| Formula | Space group | Case | Method | Remark | Result |
|---|---|---|---|---|---|
| an isolated pair of neutral Tc and Hf atoms | - | lowest electronic state found, relative to the separate atoms | scalar-relativistic Hartree-Fock | not checked against measurements | two-body interaction energy at 0.8 Å separation 605.0 eV; two-body interaction energy at 0.9 Å separation 357.3 eV; two-body interaction energy at 1 Å separation 213.5 eV |
| amorphous indium-gallium oxide (1:5 In:Ga) | - | O atom (bonded to 1 In and 3 Ga; 2.99 Å from the defect) at an O vacancy holding one H (charge +1; as H on metal; the missing O was bonded to 3 Ga; nearest metals Ga at 1.8 Å, Ga at 1.8 Å, Ga at 2.2 Å, Ga at 3.5 Å and Ga at 3.9 Å) | DFT-r2SCAN | not checked against measurements; a learned potential made the glass; without the cell's charged background, about 0.2 eV higher per unit of positive charge; with the core hole its sign may differ | O 1s binding energy shift in the initial-state approximation, relative to the O mean in the pristine film -0.23 eV; ΔEB(O 1s, initial state) with respect to the same site in the defect-free cell 0.11 eV |
| CaHfO3 perovskite | - | Pnma phase, (110) film biaxially strained by +2%, pseudocubic setting with a ≤ b | PBEsol on r²SCAN+rVV10 geometries | not checked against measurements | average Born effective charge of Ca along the a axis 2.45 e; average Z*bb(Ca) 2.45 e; mean calcium Born dynamical charge along c 2.37 e; average Born effective charge of Hf along the a axis 5.65 e; average Z*bb(Hf) 5.65 e; mean hafnium Born dynamical charge along c 5.53 e |
| InGaZnO4 | No. 10 | N_O–Al_Ga, Ga and Zn ordered in rows, charge +2, spin 1/2, on the O site with 2 Ga and 2 Zn at a mean 1.99 Å, about Cs symmetry, nucleus: N with 1 O at 1.37 Å, 1 Al at 1.85 Å and 2 Zn at 2.11 to 2.12 Å, part of the defect and with the most spin | DFT-HSE06 | - | ¹⁴N isotropic hyperfine coupling constant 18.0 MHz; axial part b of the ¹⁴N hyperfine interaction (A∥ = a_iso + 2b) 28.2 MHz; ¹⁴N quadrupole coupling constant e²qQ/h -6.44 MHz; η 0.62; spin-up minus spin-down electron count in the atom's Voronoi cell 0.520 electrons; spin-up minus spin-down s occupation in the atom's PAW sphere 0.013 electrons |
| single Pb impurity in porous organosilicate glass (SiCOH) with methyl groups numbering two-thirds of the Si atoms | - | +2 charge state, Fermi level at the middle of the gap, averaged over supercells using the most stable site in each | HSE06 on r²SCAN geometries | not checked against measurements; the glass is a bond-switching model | solution energy referenced to the isolated Pb atom 0.24 eV |
| an isolated pair of neutral F and Mg atoms | - | lowest electronic state found | scalar-relativistic r²SCAN | - | E(HOMO) at a distance of 0.4 Å -4.93 eV; E(HOMO) at a distance of 0.45 Å -4.23 eV; E(HOMO) at a distance of 0.5 Å -3.90 eV; E(HOMO) at a distance of 0.6 Å -3.40 eV; E(HOMO) at a distance of 0.7 Å -3.04 eV; E(HOMO) at a distance of 0.8 Å -2.67 eV |
| Au3Cd | No. 221 | - | DFT-HSE06 | not checked against measurements | total Fermi surface area, summed over both spins 34.4 Å⁻²; average Fermi velocity 15.6 ×10⁵ m/s; electronic density of states at the Fermi energy, N(EF) 0.249 states/(eV atom) |
| gas-phase reaction W(CO)5(CNMe) → W(CO)4(CNMe) + CO | - | CNMe: methyl isocyanide | a collision-limit estimate on ωB97M-V//PBE0-D3(BJ) | not checked against measurements | log₁₀ of the upper-bound high-pressure-limit rate coefficient in s⁻¹ at 200 °C -0.7; log₁₀ of the upper-bound high-pressure-limit rate coefficient in s⁻¹ at 300 °C 2.9; log₁₀ of the upper-bound high-pressure-limit rate coefficient in s⁻¹ at 400 °C 5.3 |
| gaseous SiF2ClI⁻ | - | doublet, anion of: chlorodifluoroiodosilane | ωB97X-D3(BJ) | - | Si–F distance (center to ligand) 1.622 Å; distance between the silicon and chlorine atoms 2.200 Å; distance between the silicon and iodine atoms 2.732 Å; θ(Cl–Si–F) 98 °; θ(Cl–Si–I) 156 °; θ_F-Si-F 103 ° |
| aqueous cleavage of the Hf-O bond of Hf(OH)3-OY(OH)2(H2O) (a cluster model of doped or mixed HfO2) by OH⁻ | - | with 3 extra water molecules treated explicitly, 1 mol L⁻¹ etchant, via hydrolysis | PBE0-D3(BJ)/SMD//B3LYP-D4 | this method missed its lab check; the change with temperature is unreliable; the metal has fewer neighbors than in many solids, so may react far more easily than its film; the metal may hold too few waters; ωB97M-V's barriers on metals are below measured ones; forms with a further bridge, which can be much lower, were left out | lg(k/s⁻¹) per bond from Eyring theory at 80 °C and c(etchant) = 1 mol/L 4.3 |
| β-Ga2O3 | C2/m | N on O's site next to Sn on Ga's site, charge 0, on the O site with 4 Ga at 1.87 to 2.07 Å and the Ga site with 6 O at 1.94 to 2.07 Å | DFT-r2SCAN | - | O Bader charge averaged over 2 atoms located 2.2 Å from the center of the defect -1.31 e; Ga Bader charge (one atom, 2.3 Å from the defect center) 1.95 e; O Bader charge (one atom, 2.4 Å from the defect center) -1.31 e; Ga Bader charge (one atom, 2.4 Å from the defect center) 1.93 e; O Bader charge (one atom, 2.5 Å from the defect center) -1.31 e; Ga Bader charge (one atom, 2.5 Å from the defect center) 1.84 e |
| the aqueous cleavage of the Zn-O bond of Zn(OH)(H2O)2-OZn(OH)(H2O)2 (a cluster model of an oxide of In, Ga, Zn or Sn, such as IGZO or ITO) by HCl | - | 3 further explicit waters, etchant at 1 mol/L, its parts already together, an alternative to the lowest path found, a path on which the metal first binds the new group | LC-ωPBE-D3(BJ)/SMD//B3LYP-D4 | this method missed its lab check; rough, as a constrained structure stands in for a saddle; the metal has fewer neighbors than in many solids, so may react far more easily than its film; the metal may hold too few waters; ωB97M-V's barriers on metals are below measured ones; forms with a further bridge, which can be much lower, were left out | ΔG‡(25 °C, largest rise from reactants or any earlier minimum) 55.9 kJ/mol |